Computed values

Hg4STe3 (Cm); PET-OMat-S (machine-learned potential) (remark: without LO-TO splitting); maximum zone-center phonon frequency (no LO-TO splitting): 222 1/cm
lanthanum(III) oxide (La2O3) (R-3); PBEsol; enthalpy of formation: -3.39 eV/atom; vs lab value: La2O3 (A-type, P-3m1): formation enthalpy = -1794 kJ/mol
V3C2N (Immm), +1.5% biaxial strain in the (001) plane, other dimensions held; HSE06; wavenumber of the lowest-lying optical phonon at the Brillouin zone centre (negative if imaginary): -184.9 1/cm
NbAgRb2O4 (I-4); HSE06; density ρ: 4.524 g/cm³; nearest-neighbor distance averaged over all atoms: 2.196 angstrom; a: 6.413 angstrom; length of lattice vector c: 7.778 angstrom; average distance from Rb to its 4 nearest neighbors: 2.992 angstrom
CdMgO2 (I-42d); MACE-MPA-0 (machine-learned potential); second-order elastic constant C44: 50.65 GPa; Poisson's ratio (Voigt–Reuss–Hill average): 0.353; polycrystalline P-wave velocity: 5.341 km/s; transverse sound velocity v_t of the polycrystalline aggregate: 2.546 km/s; Debye temperature from elastic constants: 350.3 K
CdRb2F2Cl2 (I4/mmm), pressurized to 6 GPa; HSE06; theoretical direct gap E_g,dir: 5.924 eV
GaP (I4/m), at 1 GPa; r2SCAN; DOS within ~0.2 eV of E_F: 0.338 states/eV per atom
GeSi3C6 (Cm), at 5 GPa; PBEsol; DOS within ~0.2 eV of E_F: 0.164 states/eV per atom
Zr3S5Te (P31m); LDA (remark: doubtful: the gap is so narrow that the bands may be inverted); hole eff. mass (directional harmonic avg.): 0.458 m_e
gallium orthovanadate (GaVO4) (P2/c); MACE-MPA-0 (machine-learned potential); wavenumber of the lowest-lying optical phonon at the Brillouin zone centre (negative if imaginary): 102.7 1/cm
Al2MgGeN4 (I-42m); HSE06 (remark: doubtful); m_e*: 0.33 m_e
SnGa2PdCa (Fmm2); WC; atomic volume: 21.0 Å³/atom